Calculated properties

According to rev-vdW-DF2, the reaction Ti(N(CH3)2)3Cp(NH)* → Ti(N(CH3)2)3(Cp)* + NH* on N/Ti-terminated TiN(100) (remark: a much lower path may exist) has a Ti-N distance in the transition state (breaking bond) of 3.15 Å, a magnitude of the transition state's imaginary frequency (rigid slab) of 44 cm-1, a net Bader charge on the adsorbate in the transition state of -1.09 e and a zero-point correction to the forward barrier of -0.14 eV.